DFT results

The (010) surface of monoclinic ZrO2 (space group P21/c) (10.4 Å film) was studied in PBEsol, where its average distance from each atom to its closest neighbor equals 2.033 Å, its slab thickness between the outermost nuclei equals 9.420 Å and its shortest nearest-neighbor distance equals 1.917 Å. Within PBEsol, an In$_2$NSb(11$\bar{2}$0) slab (space group R3m) (d$_{slab}$ = 7.8 Å) is found to have an average distance from each atom to its closest neighbor of 2.312 Å, a slab thickness between the outermost nuclei of 7.509 Å and a shortest nearest-neighbor distance of 2.106 Å. Within PBEsol, a PdPtSbSn(11$\bar{2}$0) slab (space group P3m1) (d$_{slab}$ = 8.2 Å) is found to have an average distance from each atom to its closest neighbor of 2.650 Å, a slab thickness between the outermost nuclei of 6.437 Å and a shortest nearest-neighbor distance of 2.606 Å. Within PBE, a MoCrCN(11$\bar{2}$0) slab (space group P3m1) (d$_{slab}$ = 7.0 Å) (remark: doubtful) is found to have an average distance from each atom to its closest neighbor of 1.960 Å, a slab thickness between the outermost nuclei of 5.559 Å and a shortest nearest-neighbor distance of 1.874 Å. An atomically thin sheet of 2H-molybdenum ditelluride (1-layer) was studied in rev-vdW-DF2, where its average distance from each atom to its closest neighbor equals 2.729 Å, its z$_{max}$ − z$_{min}$ of the atomic positions equals 3.629 Å and its lattice parameter along the a axis equals 3.530 Å. an AlGaNAs(11$\bar{2}$0) slab (space group P3m1) (d$_{slab}$ = 7.2 Å) was studied in PBE, where its average distance from each atom to its closest neighbor equals 2.014 Å, its slab thickness between the outermost nuclei equals 6.691 Å and its shortest nearest-neighbor distance equals 1.815 Å. Within PBE, a CuNiCoMo(100) slab (space group I$\bar{4}$m2) (d$_{slab}$ = 5.4 Å) is found to have an average distance from each atom to its closest neighbor of 2.474 Å, a slab thickness between the outermost nuclei of 3.599 Å and a shortest nearest-neighbor distance of 2.424 Å. A (001) slab of InI (indium(I) iodide) (space group Cmcm) (d$_{slab}$ = 9.4 Å) was studied in PBEsol, where its average distance from each atom to its closest neighbor equals 3.162 Å, its slab thickness between the outermost nuclei equals 7.107 Å and its shortest nearest-neighbor distance equals 3.132 Å. an Al$_2$Ru(110) slab (space group I4/mmm) (d$_{slab}$ = 4.5 Å) was studied in r2SCAN, where its average distance from each atom to its closest neighbor equals 2.560 Å, its slab thickness between the outermost nuclei equals 2.253 Å and its shortest nearest-neighbor distance equals 2.560 Å. an epsilon-iron monosilicide(001) slab (d$_{slab}$ = 4.4 Å) was studied in PBEsol (remark: doubtful), where its average distance from each atom to its closest neighbor equals 2.295 Å, its slab thickness between the outermost nuclei equals 2.920 Å and its shortest nearest-neighbor distance equals 2.279 Å. Within PBEsol, a Tl$_2$Ba(10$\bar{1}$0) slab (space group P6$_3$/mmc) (d$_{slab}$ = 4.5 Å) is found to have an average distance from each atom to its closest neighbor of 3.177 Å, a slab thickness between the outermost nuclei of 2.594 Å and a shortest nearest-neighbor distance of 2.871 Å. Within PBE+D3(BJ), an atomically thin sheet of As$_2$Se$_3$ (arsenic selenide) (space group P2$_1$/c) (2L) is found to have an average distance from each atom to its closest neighbor of 2.425 Å, a z$_{max}$ − z$_{min}$ of the atomic positions of 8.049 Å and an avg. interlayer spacing of 4.885 Å. Within rev-vdW-DF2, an atomically thin sheet of CrOBr (chromium oxybromide) (space group Pmmn) (2L) is found to have an average distance from each atom to its closest neighbor of 2.140 Å, a z$_{max}$ − z$_{min}$ of the atomic positions of 13.63 Å and an avg. interlayer spacing of 8.265 Å. an orthorhombic sodium tantalum oxide(001) slab (space group Pnma) (d$_{slab}$ = 5.5 Å) was studied in PBEsol, where its average distance from each atom to its closest neighbor equals 1.964 Å, its slab thickness between the outermost nuclei equals 4.658 Å and its shortest nearest-neighbor distance equals 1.810 Å. a WCoP(001) slab (space group Pnma) (d$_{slab}$ = 13.4 Å) was studied in PBEsol, where its average distance from each atom to its closest neighbor equals 2.240 Å, its slab thickness between the outermost nuclei equals 12.10 Å and its shortest nearest-neighbor distance equals 2.145 Å. an AlCo$_2$Ta(110) slab (space group P4/mmm) (d$_{slab}$ = 9.8 Å) was studied in PBEsol, where its average distance from each atom to its closest neighbor equals 2.483 Å, its slab thickness between the outermost nuclei equals 8.164 Å and its shortest nearest-neighbor distance equals 2.424 Å.